{"compound": "BN (boron nitride)", "space_group": "F-43m", "system": "pair made of a boron monovacancy and a magnesium-for-boron substitution, charge -1, spin 1/2, about C1 symmetry, nucleus: B with 4 N at 1.53 to 1.58 Å, 1.53 Å from the atom with the most spin", "method": "HSE06", "remark": "the ground state is unsure", "¹¹B nuclear quadrupole coupling eQV_zz/h [MHz]": -0.38, "quadrupolar asymmetry parameter ηQ": 0.86, "spin-up minus spin-down electron count in the atom's Voronoi cell [electrons]": -0.003, "local s-channel spin population (PAW-sphere projection) [electrons]": -0.004, "p contribution to the site's PAW-sphere spin magnetisation [electrons]": -0.009}